Computed values

## LaAuAs (P63/mmc, hexagonal)
TM results
average DOS within approximately ±0.4 eV of the Fermi level: 0.652 states/eV per atom

## Hf2Nb2CN2 (Imm2), neutral Nb vacancy (5-fold site), 35-atom cell
r2SCAN results
average DOS within approximately ±0.4 eV of the Fermi level: 0.435 states/eV per atom

## Ru2Co3NiAl6 (Pmmm, orthorhombic)
PBEsol results
average DOS within approximately ±0.4 eV of the Fermi level: 0.474 states/eV per atom

## PtAu3 (C2/m, monoclinic), neutral Au vacancy (V_Au) (site 2 of 3), 32-atom supercell
WC results
average DOS within approximately ±0.4 eV of the Fermi level: 0.379 states/eV per atom

## Ta3W2Mo4 (P-3m1, trigonal)
r2SCAN+SOC results
average DOS within approximately ±0.4 eV of the Fermi level: 0.472 states/eV per atom

## Ba5Bi3O (Fmmm, orthorhombic), neutral Ba vacancy (V_Ba) (12-fold site), 36-atom supercell
HSE06 results
average DOS within approximately ±0.4 eV of the Fermi level: 0.137 states/eV per atom

## MgHf4Se8 (R-3m, rhombohedral)
PBEsol results
average DOS within approximately ±0.4 eV of the Fermi level: 0.325 states/eV per atom

## YB4 (P4/mbm, tetragonal), S replacing B (S_B) (site 2 of 3), 3.12% S substitution
SCAN results
average DOS within approximately ±0.4 eV of the Fermi level: 0.130 states/eV per atom

## TaW3S5Se3 (Pm, monoclinic), vanadium replacing W (next to 2 S and 4 Se), 1 of 6 replaced
r2SCAN+D3(BJ) results
average DOS within approximately ±0.4 eV of the Fermi level: 0.261 states/eV per atom

## Ti2MnIr2CuGa2 (P-4m2, tetragonal)
OFR2 results
average DOS within approximately ±0.4 eV of the Fermi level: 0.368 states/eV per atom

## CaScSe2 (P4/nmm, tetragonal), neutral C interstitial defect (C_i), 32-atom supercell
rMS-RPBEl results
average DOS within approximately ±0.4 eV of the Fermi level: 0.299 states/eV per atom

## Zr6RuTeSe (P-6)
HSE12s results
average DOS within approximately ±0.4 eV of the Fermi level: 0.595 states/eV per atom
polycrystalline shear modulus in the Voigt-Reuss-Hill approximation: 67.01 GPa
E_VRH: 171.4 GPa
maximum phonon frequency at Γ (simulation cell): 233.1 1/cm
alloy formation enthalpy from the P-62m parent compounds Zr6RuTe2 and Zr6RuSe2: 0.333 meV atom⁻¹
polycrystalline Poisson's ratio ν (Hill average): 0.279

## MnS2 (Pm, monoclinic)
r2SCAN+rVV10 results
average DOS within approximately ±0.4 eV of the Fermi level: 0.163 states/eV per atom
highest spin moment of any atom: 2.964 μ_B
measured: MnS2 (Pa-3): ordered moment 5 μB (for Mn, 4.2 K)

## ordered PdTe0.5SeS0.5 (P21, monoclinic)
OFR2 results
average DOS within approximately ±0.4 eV of the Fermi level: 0.365 states/eV per atom

## SrMg5Zn2 (Immm, orthorhombic), neutral Zn vacancy (V_Zn), 24-atom supercell
AM05 results
average DOS within approximately ±0.4 eV of the Fermi level: 0.494 states/eV per atom

## ordered Hf0.2Zr0.4Ti0.4N (I4mm, tetragonal), neutral Ti vacancy (V_Ti) (site 1 of 2), 50-atom supercell
PBEsol results
average DOS within approximately ±0.4 eV of the Fermi level: 0.355 states/eV per atom

## NbNi5 (F-43m, cubic), neutral Ni vacancy (V_Ni) (6-fold site), 24-atom supercell
HSE06 results
average DOS within approximately ±0.4 eV of the Fermi level: 0.524 states/eV per atom

## LiBa3Ru2O9 (P-3m1, trigonal), neutral O vacancy (V_O) (next to 2 Ru), 30-atom supercell
r2SCAN+rVV10 results
average DOS within approximately ±0.4 eV of the Fermi level: 0.588 states/eV per atom

## MnFe4Co6Ge (Imm2, orthorhombic)
r2SCAN results
average DOS within approximately ±0.4 eV of the Fermi level: 0.232 states/eV per atom
DOS spin polarization near EF: 39.53 %
highest spin moment of any atom: 3.495 μ_B
alloy formation enthalpy from the Immm parent compounds Mn5Co6Ge and Fe5Co6Ge: -19.47 meV atom⁻¹

## Nb2Ru2CN (Imma, orthorhombic)
r2SCAN results
average DOS within approximately ±0.4 eV of the Fermi level: 0.605 states/eV per atom
polycrystalline shear modulus in the Voigt-Reuss-Hill approximation: 169.0 GPa
E_VRH: 425.9 GPa
polycrystalline Poisson's ratio ν (Hill average): 0.260
longitudinal sound speed in the polycrystalline material: 7.423 km/s
aggregate shear-wave velocity VS: 4.227 km/s

## Hf3TaRu4 (P4/mmm), Zr substituting for Hf (site 2 of 2), 1 in 12
PBEsol results
average DOS within approximately ±0.4 eV of the Fermi level: 0.607 states/eV per atom

## YCu4Ga (Cmmm)
LDA results
average DOS within approximately ±0.4 eV of the Fermi level: 0.477 states/eV per atom

## Ti5TaSb2 (P-4m2, tetragonal), neutral antisite Ta on the Ti sublattice (Ta_Ti) (site 1 of 2), 32-atom supercell
mBEEF results
average DOS within approximately ±0.4 eV of the Fermi level: 1.291 states/eV per atom

## Pd12In3Sb (P4/mmm, tetragonal), neutral antisite Sb on the In sublattice (Sb_In) (site 1 of 2), 32-atom supercell
HSE06 results
average DOS within approximately ±0.4 eV of the Fermi level: 0.329 states/eV per atom